Simulation summary

crystal	space group	case	functional	remark	result
Mo3Si	#223	vacancy-mediated migration of Pd, substitutional on the Mo site, paired with a Mo vacancy, chemical potentials limited by the elemental phases or spontaneous vacancy formation, competing compounds neglected	PBEsol on r2SCAN geometries	the same calculation in r2SCAN missed its lab check; an upper bound; diffusion in real samples may be far faster	activation energy of diffusion with equilibrium vacancies, Mo-rich 4.27 eV; activation energy of diffusion with equilibrium vacancies, Si-rich 3.78 eV
rutile TiO2 with 1 Ti replaced by Sc and 1 O by Cl in a supercell of 16 formula units	-	space group Cm, lowest-energy configuration sampled, fully relaxed at zero pressure	r2SCAN+rVV10	not checked against measurements; the rutile cell can't hold a distortion that may lower it	O character of the VBM 0.94; normalised weight w_Ti at the conduction band edge 0.95; normalised weight w_O at the conduction band edge 0.05
Si(110):H (1 H per top Si) + 3.2 HCl/nm²	-	recoil ejection of Cl from the surface, 1.25 nm² slab at 0 K, outermost Cl launched along the outward normal, 1 bond to substrate Si	r2SCAN	Bader's method divides the host's own bonds unreliably	average Bader charge on the bonded Si neighbours prior to recoil 1.87 e
aqueous GeH2(SiH3)-SiH3 + OH⁻ reaction (Ge–Si cleavage, SiGe cluster model)	-	microsolvated by 4 additional H2O, c(etchant) = 1 mol/L, direct path without an adduct	LC-ωPBE-D3(BJ)/SMD//B3LYP-D4	this method missed its lab check; ωB97M-V's barriers for Ge and SiGe are far above those from measured etch rates	ΔG‡(25 °C, largest rise from reactants or any earlier minimum) 131.1 kJ/mol; log10(k_Eyring/s⁻¹) per bond at 25 °C with 1 mol/L etchant -10.2
gas-phase ligand-exchange reaction MoHCl3 + SiH4 → MoH2Cl2 + SiH3Cl	-	-	ωB97X-D3(BJ)	-	standard entropy of activation at 298 K (p° = 1 bar) on the triplet surface with respect to infinitely separated reactants -136.7 J/(mol K); zero-point energy contribution to the activation enthalpy relative to the separated reactants on the triplet pathway 7.1 kJ/mol
(110) facet of MgF2	-	reaction Mg(tfac)* + F* + Htfac(g) → Mg(tfac)2* + HF(g) (tfac = trifluoroacetylacetonate) at a top Mg atom (originally bonded to 5 F), 1.58 nm^2 surface supercell	r2SCAN+rVV10	not checked against measurements; a state may be metastable	energy of reaction for ligand uptake 0.46 eV
(101) surface of α-cristobalite SiO2 with 4.9 Q³ silanols per nm²	-	reaction O-WF5* + HCOOH → O-WF4(O2CH)* + HF (co-reactant's ligand exchange; following O-H* + WF6 → O-WF5* + HF; the grafted W is bonded to one O of the surface), slab area 1.63 nm² per cell	r2SCAN+rVV10	not checked against measurements	reactant adsorption energy (negative if bound) -0.85 eV; net energy change from isolated reactants to isolated products 0.40 eV; energy of the separated products relative to the separated reactants for the best site identified 0.32 eV; energy change on going from infinitely separated reactants to surface-bound products, before any desorb -0.18 eV; desorption energy E_des of the gaseous product 0.58 eV
orthorhombic antipolar Hf0.5Zr0.5O2 (space group No. 61, Pbca) containing gallium on 12.5% of its cation sites and charge-balancing oxygen vacancies on 3.12% of its O sites	-	epitaxially strained to the (111) plane of the polar phase at -2% biaxial strain, in its own lowest-energy orientation, single Hf14Zr14Ga4O62 SQS	LDA	not checked against measurements; the monoclinic phase is strongly distorted	energy relative to the monoclinic film 8.0 meV per formula unit
surface step SiH2I2* → SiHI2* + H* on the Ni termination of δ-Ni2Si(100) (cell axes b < a < c) covered beforehand with 2.9 CH2CHCH2 per nm²	-	cell cross-section 1.05 nm^2	harmonic transition-state theory on rev-vdW-DF2	this method missed its lab check on clean surfaces' barriers; the layer rearranges into a higher form than its reference, and a lower one may exist	log10 kb (s⁻¹ per site, unit coverages) at 300 °C 9.2; log10 γ (reaction probability per gas-phase collision with the surface, no blocking by the layer, 300 °C) 0.0
the reaction CH3NH2* → CH3* + NH2* on Al/Cu-terminated η2-CuAl(001) (axes b < c < a)	-	-	harmonic transition-state theory on RPBE//rev-vdW-DF2	-	log10 of the forward rate constant in s⁻¹ at 200 °C -6.1; log10 of the forward rate constant in s⁻¹ at 300 °C -2.7; log10 of the forward rate constant in s⁻¹ at 400 °C -0.3; log10 kb (s⁻¹ per site, unit coverages) at 300 °C -12.4; log10 of the reactive uptake coefficient per gas-surface collision at T = 300 °C -13.0
CoF2(110)	-	reaction CoCl* + F* → Co vacancy + CoFCl(g) at a top Co atom (originally bonded to 5 F), 1.25 nm² cell	r2SCAN+rVV10	not checked against measurements	desorption energy of the etching product 4.42 eV
Al2Cu	#140	Zr randomly substituted for Al, concentration 9% on the aluminum sublattice, 6.2 per 100 sites overall	r2SCAN on PBEsol geometries	many defects may have changed form on relaxing; not fully relaxed	electronic density of states at the Fermi energy, N(EF) 0.32 states/(eV atom)
amorphous In-Ga oxide (In:Ga = 1:2)	-	O atom (bonded to 1 In and 2 Ga; 3.29 Å from the defect) at interstitial H (charge -1; as H on metal; nearest metals Ga at 1.7 Å, In at 2.1 Å, Ga at 2.5 Å, Ga at 3.1 Å and Ga at 3.4 Å)	r2SCAN	not checked against measurements; a learned potential made the glass; usually not the lowest form at this charge; without the cell's charged background, about 0.2 eV higher per unit of positive charge; with the core hole its sign may differ	initial-state chemical shift of the O 1s binding energy from its mean in the defect-free film -0.52 eV; initial-state ΔBE(O 1s) vs. the same atom without the defect 0.10 eV
gaseous AsH(NHMe)2	-	name: bis(methylamino)arsine	binary-encounter-Bethe (BEB) theory on G0W0 levels//ωB97X-D3(BJ)	not checked against measurements	peak position of the electron-impact ionization cross section 70 eV
free-standing ZrO2 slab (parent phase: polar orthorhombic Pca21, orientation: (101), cation layers: 6)	-	c as polar axis, positive polar surface functionalized with OH⁻ and negative one with H⁺, areal density 1 per 37 Å² each	PBEsol on r2SCAN+rVV10 geometries	not checked against measurements; the bare film is only metastable	ΔE_rxn per pair of charges added to the faces (clean-slab reference, H2O consumed, exothermic if negative) -2.565 eV
cubic BAs	F-43m	Si on As's site next to a vacancy of B, in its lowest form at each charge	HSE06	not checked against measurements	lowest diagonal component of the elastic dipole tensor in its principal axes, for charge state -1 and a Fermi level at the valence band edge (positive if it swells the crystal) -10.9 eV; middle eigenvalue of the elastic dipole tensor, charge state -1, EF at the valence band maximum (positive for lattice expansion) -3.7 eV; P_max(q = -1, EF = E_VBM), largest eigenvalue of the elastic dipole tensor (positive = expansion) 5.1 eV
*CoH(PF3)4 decomposition to *CoH(PF3)3 + *PF3 over the Si-terminated (111) facet of CoSi2 already covered by 8.1 H adatoms per nm²	-	cell cross-section 1.49 nm^2	rev-vdW-DF2	this method missed its lab check on clean surfaces' barriers; the layer has a lower arrangement that the search missed; only an estimate, as no saddle converged	activation energy from the adsorbed reactant 1.63 eV; transition-state energy referenced to the vapor-phase reactant 0.89 eV; transition-state destabilization relative to the clean surface, both energies referenced to the gas (positive = less stable) -0.20 eV
polar orthorhombic (Pca21) Hf0.5Zr0.5O2 with Sc on 6.25% of the cation sites and Cl on 3.12% of the anion sites	-	stress-free, one quasi-random Hf15Zr15Sc2O62Cl2 cell, single domain, axis 1 the long one and 3 along the polarization as counted from fluorite	PBEsol	not checked against measurements	elastic tensor component C11 359 GPa; elastic tensor component C22 361 GPa; elastic tensor component C33 346 GPa; elastic tensor component C23 117 GPa; elastic tensor component C13 101 GPa; elastic tensor component C12 141 GPa
BPSG (Si28B6P4O75 model, Si:B:P = 14:3:2)	-	reaction Si-O + HBr → Si-Br + H-O of one molecule with one Si-O bond, at one 1.62 Å bond selected for a low transition-state energy, attacked Si coordinated by 4 O, leaving O by 1 B and 1 Si, Si–O–B angle 123°	r2SCAN+rVV10	not checked against measurements; the glass is a bond-switching model	initial-state energy (molecule next to the bond) referenced to the free gas and the bare glass -0.35 eV
a-InGaZnO (In:Ga:Zn = 3:2:1)	-	O atom (neighbours Ga at 1.93 Å (which has 4 O), In at 2.04 Å (4 O), In at 2.22 Å (5 O), Zn at 2.23 Å (5 O); 2.28 Å from the defect) at an O vacancy holding one H (charge -1; as H on metal; the missing O was bonded to 1 In, 2 Ga and 1 Zn; nearest metals Ga at 1.8 Å, Ga at 2.2 Å, In at 2.5 Å, Ga at 3.0 Å and Zn at 3.2 Å)	HSE06 on r2SCAN geometries	such values missed their lab check; a learned potential made the glass; it may ionize in a larger cell; metals trap two of the electrons, and in HSE06 such forms are almost never as stable as charge +1; includes a lasting rearrangement of the glass	electric quadrupole coupling constant C_Q of the O-17 nucleus 3.50 MHz; electric-field-gradient (EFG) asymmetry η 0.70
AlEt3 adsorbed on hydroxylated monoclinic HfO2(001), with 7.6 bridging OH per nm²	-	associative (non-dissociative) adsorption at 0.95 nm⁻²	HSE06-D3//r2SCAN+rVV10	not checked against measurements; counts from the monomer, though the vapour can be largely dimers	adsorption energy E_ads (negative = exothermic) -2.10 eV
bare β-Si3N4(10-10)	-	recoil ejection of Si from the surface, kick along the outward normal to the Si atom, which has 3 Si-N bonds to the surface and lies 0.08 Å below the highest atom, 1.32 nm² cell at 0 K	r2SCAN molecular dynamics	not checked against measurements	threshold recoil energy 14.0 eV; threshold recoil energy divided by the unrelaxed removal energy 1.04
atomic N/Cu(110), clean surface	-	at an adsorbate coverage of 0.93 per square nanometre	r2SCAN+rVV10	-	net QTAIM charge of the adsorbate -1.16 e; adsorbate-induced work-function shift, Δφ 0.10 eV; absolute value of the Hirshfeld magnetic moment on the adsorbate 0.00 μ_B
the aqueous cleavage of the Al-N bond of [Al(OH)3-NH2]⁻ (a cluster model of AlN in an alkali) by H3PO4	-	3 further explicit waters, etchant at 1 mol/L, a path on which the metal first binds the new group	ωB97M-V/C-PCM//B3LYP-D4	this method missed its lab check; the metal has fewer neighbors than in many solids, so may react far more easily than its film; the metal may hold too few waters; ωB97M-V's barriers on metals are below measured ones	ΔG‡(25 °C, largest rise from reactants or any earlier minimum) 13.9 kJ/mol; log10(k_Eyring/s⁻¹) per bond at 25 °C with 1 mol/L etchant 10.4
intermediate of the gas-phase protolysis Pt(MeCp)(CH3)2Cl + HCl → Pt(MeCp)(CH3)Cl2 + CH4	-	S = 0, reacting bonds present: only the original Pt-C and the newly formed H-C	ωB97X-D3(BJ)	-	hydrogen–carbon distance for the bond that the reaction forms 1.15 angstrom; Mayer bond order for the hydrogen–carbon bond established in the course of the reaction 0.70
amorphous Ta50N32O18 with one Ta atom replaced by Nb	-	averaged over sites	r2SCAN	not checked against measurements; a learned potential made the glass	energy of substitution with Nb and Ta chemical potentials taken from the bulk elements -0.13 eV
Zn_Si defect 0.7 Å beneath the Si/Ti-terminated (210) surface of TiSi	-	axis convention b < c < a	rev-vdW-DF2	run without spin, though it may be magnetic	Zn height above the topmost atoms of the clean surface -0.64 angstrom; Zn displacement from the ideal lattice site 0.04 angstrom; distance from the zinc atom to its nearest silicon neighbor 2.39 angstrom; distance from the zinc atom to its nearest titanium neighbor 2.55 angstrom; Bader effective charge of Zn -0.80 e; maximum host-atom displacement Δr_max 0.07 angstrom
the CsCl-type IrAl(110) / 4 atomic planes of bcc Ta(110) / CsCl-type IrAl(110) junction	-	listed from the bottom up, matched at 4:6:4 surface cells, strained by up to 3.1%, each crystal's close-packed rows turned from the last one's by 16° then 16°	PBEsol	the same calculation in r2SCAN missed its lab check; an idealized interface	work of adhesion (between the lower IrAl and the Ta) 4.38 J/m²
OH on the clean W-terminated WC(0001) surface	-	associative (non-dissociative) adsorption at 1.14 nm⁻²	vdW-DF2	the same calculation in r2SCAN+rVV10 missed its lab check; at best metastable, as a reacted form is lower in r2SCAN+rVV10	adsorption energy E_ads (negative = exothermic) -4.32 eV
amorphous SnO2	-	one Kr atom	PBE0-D3(BJ) on r2SCAN+rVV10 geometries	not checked against measurements; a learned potential made the glass; in some cells a lower path may be missing, or what the saddle joins is unconfirmed, or one of the path's saddles is unconfirmed, so the barrier may be too low, or the top is approximate, as no saddle converged	5-cell median of the bottleneck energy on the easiest permeation path through the glass, relative to the permeant in vacuum 5.91 eV; overall diffusion barrier along the optimal minimum-energy path (MEP) through the glass, referenced to the lowest-energy site (5-cell median) 3.76 eV
N_O near the a-SiO2/a-InGaZnO4 interface	-	6.3 angstroms inside the InGaZnO4 (amorphous) from interface 2	r2SCAN	one site in one model; a metastable level in HSE06; the glass itself may hold the carrier; the same calculation in HSE06 missed its lab check	(+1/0) charge transition level above the VBM of amorphous InGaZnO4 1.28 eV; (0/-1) charge transition level above the VBM of amorphous InGaZnO4 1.29 eV
AlN	-	N self-interstitial paired with a N self-interstitial (N_{i}–N_{i}), charge -1, spin 1/2, about C1 symmetry, nucleus: Al with 4 N at 1.80 to 1.86 Å, 2.58 Å from the atom with the most spin	r2SCAN on HSE06 geometries	-	quadrupole coupling constant CQ(²⁷Al) 5.45 MHz; N↑ − N↓ in the atom's Voronoi cell 0.013 electrons